First-principles data

| Compound | Case | Theory | Remark | Result |
|---|---|---|---|---|
| Cu_W substitutional defect at the coincidence-site interface of tetragonal-phase WSi2(110) and Ti-terminated TiN(111) | area per solute 0.71 nm², supercell with 4:9 surface cells, rotation angle 0.2°, in-plane strains in TiN of 1.2% and 0.4% | r2SCAN meta-GGA | not checked against measurements; an idealized interface, with no sites tried inside the TiN; the conductor would break within itself first | energy of segregation to the TiN free surface created by fracture, from a substitutional site in bulk WSi2 (negative if exothermic) -1.71 eV |
| Cl on the Si site at the coincidence interface between tetragonal WSi2(110) and Ta-terminated TaN(0001) in the WC structure | area per solute 0.71 nm², supercell with 4:9 surface cells, rotation angle 0.2°, in-plane strains in TaN of 3.1% and 2.3% | r2SCAN meta-GGA | not checked against measurements; an idealized interface, with no sites tried inside the TaN; the host has moments that may be an artifact; the conductor would break within itself first | energy of segregation to the TaN free surface created by fracture, from a substitutional site in bulk WSi2 (negative if exothermic) -6.84 eV |